gas-phase protolysis ScCp2Cl + N2H4 → Sc(NH2NH)Cp2 + HCl
functional: collision-limit rate theory on ωB97M-V//ωB97X-D3(BJ)
remark: this method missed its lab check on rates; no saddle was found, and the real rate may be far lower
log10 of an upper bound on the reaction probability per collision (100 °C, high-pressure limit): -13.5
log10 of an upper bound on the reaction probability per collision (200 °C, high-pressure limit): -11.0
log10 of an upper bound on the reaction probability per collision (300 °C, high-pressure limit): -9.3
log10 of an upper bound on the reaction probability per collision (400 °C, high-pressure limit): -8.1